Computed values

With RPBE//rev-vdW-DF2, we obtain for WCl6(ads) → WCl5(ads) + Cl(ads) on WSi2(112) (tetragonal, Si termination, H precoverage 7.2 nm⁻²) (A = 1.24 nm²) (remark: the layer rearranges into a higher form than its reference, and a lower one may exist; a ligand has nearly left the adsorbed molecule; no saddle, and the path may rise further; the top lies below the separated reactants or products) a forward barrier on the proposed reaction coordinate, measured from the adsorbed reactant of -0.09 eV.

Calculations on a C atom (in C11H19O2; bonded to O and 2 C; one of 2 alike) of reacted 2,2,6,6-tetramethyl-3,5-heptanedione (enol) (split into C11H19O2 (on Hf) and H (on O)) on hydroxylated monoclinic HfO2(-111) surface (2.3 terminal OH/nm², 2.3 bridging OH/nm²) (adsorbate coverage of 0.57 per nm²) with PBEsol ΔSCF on r2SCAN+rVV10 geometries (remark: not checked against measurements; other products may be lower) yield a core-level C 1s binding-energy shift (relative to C bonded to O and 2 C in gaseous Hthd, a mean over 2 such atoms) of -0.40 eV.

With HSE06 on r2SCAN geometries, we obtain for an In atom (with a share of the trapped electrons; neighbours O at 2.15, 2.18, 2.23 and 2.27 Å; nearest metal In at 2.77 Å; 3.96 Å from the defect) at interstitial H (charge -1; as a hydroxyl; nearest metals Ga at 2.4 Å, In at 2.5 Å, In at 2.6 Å, Ga at 2.6 Å and Ga at 2.8 Å) in amorphous In-Ga oxide (In:Ga = 1:1) (remark: such values missed their lab check, which had only other elements; a learned potential made the glass; it may ionize in a larger cell; metals trap two of the electrons, and in HSE06 such forms are almost never as stable as charge +1; includes a lasting rearrangement of the glass) a ¹¹⁵In quadrupolar coupling constant C_Q of -273 MHz and an asymmetry η_Q of the quadrupole coupling tensor of 0.80.

Calculations on layered hexagonal (held flat) GaN with Mg on 6.25% of the cation sites and Mo on 2.08% of the cation sites (stress-free, one quasi-random Ga44Mg3MoN48 cell) with DFT (LDA) (remark: not checked against measurements) yield a unit-cell parameter a of 3.298 Å and a lattice constant c of 4.638 Å.

Calculations on the (110) surface of titanium monosilicide [Pnma, No. 62] (FeB type, b < c < a, 15.9 Å slab relaxed in a 1×1 surface cell, cleaved between planes 0.47 Å apart, Ti-terminated on both sides, Si atom 0.29 Å beneath the outermost atom) with DFT-r2SCAN yield an outward displacement from the ideal bulk position of 0.13 Å, a displacement parallel to the surface from the ideal bulk site of 0.07 Å, a Bader effective charge Q of -1.15 e and a nearest-neighbour Si-Si distance of 2.359 Å.

Calculations on vanadium replacing Zr in monoclinic zirconium dioxide (charge +2, spin 1/2, about C1 symmetry, nucleus: Zr with 7 O at 2.01 to 2.32 Å, 2.15 Å from the atom with the most spin) with r2SCAN on HSE06 geometries (remark: a lower, rearranged state exists) yield a Voronoi atomic spin population ρ of -0.013 electrons.

With DFT-HSE06, we obtain for the O_N–Ge_Si complex in β-silicon nitride (most stable configuration of each charge state) (remark: not checked against measurements) a change in defect formation energy at -1.5% volumetric strain under hydrostatic deformation, charge state +1, Fermi level at the VBM of 70 meV, a change in defect formation energy at +1.5% volumetric strain under hydrostatic deformation, charge state +1, Fermi level at the VBM of -70 meV, a ΔE_form (-2% biaxial strain, (001) plane, q = +1, E_F at VBM) of 125 meV, a ΔE_form (+2% biaxial strain, (001) plane, q = +1, E_F at VBM) of -146 meV, a ΔE_form (-1% strain, uniaxial stress ∥ [100], q = +1, E_F at VBM, most stable orientation) of 10 meV and a ΔE_form (+1% strain, uniaxial stress ∥ [100], q = +1, E_F at VBM, most stable orientation) of -27 meV.

With transition-state theory on PBEsol with r2SCAN+rVV10's prefactor, we obtain for a single In adatom at a square-microfacet (A-type) step on the Cu(111) surface (remark: the same calculation in r2SCAN+rVV10 missed its lab check on barriers; the prefactor is assumed, and may be tenfold off) a rate constant k(25 °C) per path for descent of the step by the exchange mechanism of 110000 s⁻¹, a rate constant k(100 °C) per path for descent of the step by the exchange mechanism of 2.7e+06 s⁻¹, a rate constant k(250 °C) per path for descent of the step by the exchange mechanism of 1e+08 s⁻¹ and a rate constant k(400 °C) per path for descent of the step by the exchange mechanism of 7.7e+08 s⁻¹.

Calculations on a Ga atom (bonded to 5 O; 3.61 Å from the defect) at an O vacancy (charge 0; the missing O was bonded to 3 In; nearest metals In at 1.7 Å, In at 2.1 Å, In at 2.5 Å, In at 3.1 Å and In at 3.1 Å) in amorphous phase of In-Ga-Zn-O with 4:1:1 cation stoichiometry with LAK on r2SCAN geometries (remark: such values missed their lab check; a learned potential made the glass; it may ionize in a larger cell) yield a ⁷¹Ga C_Q of -16.9 MHz.

With harmonic transition-state theory on r2SCAN+rVV10//rev-vdW-DF2, we obtain for the reaction CH3CHCH2* → CH2CHCH2* + H* on Al/Cu-terminated θ-CuAl2(101) (remark: the same calculation in rev-vdW-DF2 missed its lab check on barriers; the surface itself rearranges) a log10 of the backward rate constant in site⁻¹ s⁻¹ at 300 °C and unit coverages of 6.5.

With ωB97M(2) with measured sublimation enthalpies and rev-vdW-DF2's formation energy of the solid, we obtain for the reaction NiCp(NO)(g) + 2 SiH4(g) → NiSi2(s) + 1/2 CpH(g) + 5/4 C2H4(g) + NH3(g) + H2O(g) (remark: the same calculation in ωB97M-V missed its lab check) a reaction enthalpy ΔH at T = 298 K of -4.10 eV.

With DD-r2SCAN, we obtain for the Be_Ga–Al_Ga complex in wurtzite gallium(III) nitride [P6_3mc, No. 186] (total magnetic moment 1 μB for q = 0 and 0 μB for q = -1) (remark: from an extrapolated curve; such barriers missed their lab check, and real ones can be far lower) a non-radiative electron-capture barrier by Marcus theory, starting from charge state 0 of 0.69 eV, a classical barrier for hole capture at charge state -1 (configuration-coordinate diagram) of 0.04 eV and an E_b (Marcus), hole capture, q = -1 of 0.04 eV.

Calculations on the H_i–V_Ge complex in zinc-blende Si0.5Ge0.5 (chemically ordered alloy, total spin moment of 1 μ_B in the 0 charge state and 0 μ_B in the -1 charge state) with r2SCAN + one-dimensional multiphonon theory with HSE06 coupling (remark: the same atoms are lower as another defect; the spin is unsure; a lower electronic state was found; the carrier changes its orbital on the way; from an extrapolated curve; other routes probably dominate; near or past the s-wave limit, so it only shows fast capture; such values missed their lab check badly, and real capture can be far faster) yield a direct MPE hole capture cross section at 300 K (initial charge -1) of 5.9e-13 cm².

With DFT-HSE06, we obtain for substitutional C on the Si site near the interface of SiO2 on the polar faces of 4H-SiC, model 3 (1.6 Å from the SiO2/4H-SiC(000-1) interface (C face, interface 2), on the SiC side, site bonded to 4 C) (remark: one site in one model; includes a wider rearrangement of the stack; this method missed its lab check) a U_eff = E(q+1) + E(q−1) − 2E(q) at q = -1 of -0.92 eV.

Calculations on Ag_Si in 3C-silicon carbide [F-43m, No. 216] (3C polytype, charge +1, spin 1, about C3v symmetry, nucleus: C with 3 Si at 1.85 to 1.88 Å and 1 Ag at 2.13 Å, with the most spin, mean of 3 alike) with r2SCAN on HSE06 geometries yield a Voronoi atomic spin population ρ of 0.392 electrons.

Calculations on the reaction O-W(NtBu)2(NMe2)* + H2O + H2O → O-W(NtBu)2(OH)* + HNMe2 + H2O (co-reactant's ligand exchange; following O-H* + W(NtBu)2(NMe2)2 → O-W(NtBu)2(NMe2)* + HNMe2; the grafted W is bonded to one O of the surface) on α-cristobalite SiO2(101) with a single-silanol density of 4.9 nm⁻² (simulation cell of area 1.63 nm²) with RPBE//r2SCAN+rVV10 (remark: r2SCAN+rVV10 missed its lab check on barriers) yield an E_act (adsorbed reactants → TS) of 0.89 eV, a saddle-point energy relative to the reactant asymptote of 0.86 eV, an activation barrier for the reverse reaction, starting from the adsorbed products of 1.08 eV and an overall E_a (max. rise from any state to a later state, incl. desorption) of 0.89 eV.

Calculations on Ag on In's site in bixbyite In2O3 [Ia-3] (charge -1, spin 1/2, on the In site with 6 O at a mean 2.19 Å, about C2 symmetry) with PBEsol on HSE06 geometries yield a total spin population on the Ag atoms of 0.43 electrons, a total spin population on the In atoms of 0.01 electrons and a total spin population on the O atoms of 0.56 electrons.

With r2SCAN on HSE06 geometries, we obtain for Mg on B's site in h-BN [P63/mmc] (at the measured lattice, charge 0, spin 1/2, about C1 symmetry, nucleus: B with 3 N at 1.42 to 1.45 Å, 1.42 Å from the atom with the most spin) a ¹¹B quadrupolar coupling constant C_Q of 3.72 MHz and a Voronoi atomic spin population ρ of -0.001 electrons.

With HSE06 on r2SCAN geometries, we obtain for an O atom (bonded to 1 In and 2 Zn; to 1 In and 3 Zn without the defect; 2.19 Å from the defect) at an O vacancy (charge 0; the missing O was bonded to 1 In and 3 Zn; nearest metals Zn at 1.7 Å, Zn at 1.8 Å, In at 2.2 Å, Zn at 2.7 Å and In at 3.0 Å) in amorphous In-Zn mixed oxide with a molar In-to-Zn ratio of 1:2 (remark: such values missed their lab check; a learned potential made the glass; it may ionize in a larger cell; includes a lasting rearrangement of the glass) an electric quadrupole coupling constant C_Q of the O-17 nucleus of 4.18 MHz.

Calculations on the N_O–N_O complex in anatase titania (q = -1, S = 1/2, approximately C1 symmetry) with DFT-HSE06 (remark: this charge is never the stable one) yield a total spin population on the N atoms of 0.89 electrons, a total spin population on the O atoms of 0.15 electrons and a total spin population on the Ti atoms of -0.04 electrons.

With rev-vdW-DF2, we obtain for Al(N(CH3)2)Cl2 adsorbed on Al/Ru-terminated RuAl(110) a ΔZPVE on adsorption of -0.09 eV, a Bader net charge Q_ads of 0.01 e, an adsorption-induced work function change at a coverage of one adsorbate per 1.01 nm² of -0.31 eV and a highest harmonic wavenumber of the adsorbate of 3032 cm⁻¹.

With DFT-r2SCAN, we obtain for near-interfacial V_O defect with one F atom added, a-HfO2 on a-SiO2 (5.5 Å from interface 1 on the amorphous HfO2 side) (remark: one site in one model; shallow levels aren't counted) a q for E_VBM ≤ E_F ≤ E_CBM in a-HfO2 of 1 e.

With DFT-HSE06, we obtain for Bi_In in ordered In0.25Al0.75P [P-43m, No. 215] (alloy with ordered site occupancies) a maximum stable charge state of 2 e and a lowest stable charge state q of 0.00 e.

Calculations on strontium and tantalum co-doped Hf0.5Zr0.5O2, monoclinic P21/c polymorph, 6.25% and 12.5% of cation sites respectively (fully relaxed, single Hf13Zr13Ta4Sr2O64 SQS) with r2SCAN+rVV10 yield a mean static relative permittivity at constant strain of 19.8, a lowest principal static κ at fixed strain of 15.8, an intermediate principal value of the clamped static dielectric tensor of 21.1 and a largest principal low-frequency dielectric constant, clamped (fixed strain) of 22.5.

Calculations on the dissociation of adsorbed HCOOH into adsorbed CHOH and O on Ru(10-15) with 1.8 preadsorbed ethylbenzene molecules per nm² (1.69 nm² cell, PhEt: ethylbenzene) with r2SCAN+rVV10//rev-vdW-DF2 (remark: the same calculation in rev-vdW-DF2 missed its lab check on clean surfaces' barriers; any barrier to entering the layer is left out) yield an apparent activation energy relative to the gas-phase reactant of -0.67 eV.

Calculations on the splitting of surface-bound NbBr5 into adsorbed NbBr4 and one bromine adatom on the silicon-terminated (10-12) face of NbSi2 precovered with 5.2 iodine atoms per square nanometer (A = 1.53 nm²) with r2SCAN+rVV10//rev-vdW-DF2 (remark: the same calculation in rev-vdW-DF2 missed its lab check on clean surfaces' barriers; the saddle has no imaginary mode on a rigid slab; the surface itself rearranges; the layer rearranges into a higher form than its reference, and a lower one may exist) yield an apparent activation energy relative to the gas-phase reactant of 0.30 eV.

With r2SCAN + harmonic transition-state theory, we obtain for migration of the O interstitial in tantalum nitride (Ta5N6) [P6_3/mcm, No. 193] (slowest axis, ∥ (001) plane) (remark: not checked against measurements; the real crystal is probably full of vacancies, unlike this ideal one; a lower path may have been missed; most of the impurity would be trapped at vacancies, so a measured diffusivity would be lower) a log₁₀[D(100 °C)/(m² s⁻¹)] of -38.7, a log₁₀[D(400 °C)/(m² s⁻¹)] of -24.2, a log₁₀[D(800 °C)/(m² s⁻¹)] of -17.5, an activation energy for diffusion from the Arrhenius slope at 400 °C of 2.41 eV and a common logarithm of the diffusion frequency factor D₀ in m²/s at 400 °C of -6.1.

Calculations on a Pca2_1 Hf0.5Zr0.5O2 (100) slab in vacuum (6 cation layers) (polarization along the c axis, alternating Hf/Zr layers, coverage of 3 H2O per 26 Å² on each surface) with HSE06 on r2SCAN+rVV10 geometries (remark: not checked against measurements; the bare film is only metastable; some molecules are loosely bound and turn easily; sensitive to the arrangement of H) yield an IE shift vs. bare film (from bulk E_v, avg. of both faces) of -1.97 eV.

With harmonic transition-state theory on r2SCAN+rVV10//rev-vdW-DF2, we obtain for the reaction Al(CH3)3* → Al(CH3)2* + CH3* on Al/Ni-terminated NiAl(110) precovered with 1.2 iPr-amd per nm² (1.64 nm² cell, iPr-amd: N,N'-diisopropylacetamidinate) (remark: the same calculation in rev-vdW-DF2 missed its lab check on clean surfaces' barriers; the saddle has no imaginary mode on a rigid slab) a log10 of the backward rate constant in site⁻¹ s⁻¹ at 300 °C and unit coverages of 9.2.

With DFT-r2SCAN, we obtain for interstitial H in CoSi2 [Fm-3m] (another low site, H next to 2 Si and 2 Co, 1.33 Å from the nearest ideal Si site) a H LVM energy (lowest of 3 modes, fixed host) of 45 meV, an energy quantum of the second-highest of the three localised hydrogen vibrations with the host held fixed of 67 meV and an energy of the highest of the three local vibrational modes of H in a frozen host lattice of 238 meV.

Calculations on a Si dangling bond (backed by three Si, a model of the Pb1 centre) near the interface of SiO2 on Si(001) (model 2) (1.1 Å into the Si from interface 2, total charge 0, reaction: Si• + HF → Si-F + H) with DFT-HSE06 (remark: one path at one site in one model; an end point may not be fully relaxed; not checked against measurements) yield a reaction energy referenced to isolated reactants, with the products fully separated of 0.56 eV.

Calculations on an O atom (bonded to 2 In and 1 Ga; 3.02 Å from the defect) at interstitial H (charge -1; as H on metal; nearest metals Ga at 1.9 Å, In at 1.9 Å, Ga at 3.0 Å, Ga at 3.2 Å and Ga at 3.3 Å) in amorphous phase of In-Ga-Zn-O with 2:3:1 cation stoichiometry with DFT-r2SCAN (remark: such values missed their lab check; a learned potential made the glass; usually not the lowest form at this charge) yield an electric quadrupole coupling constant C_Q of the O-17 nucleus of 5.39 MHz and an asymmetry η_Q of the quadrupole coupling tensor of 0.54.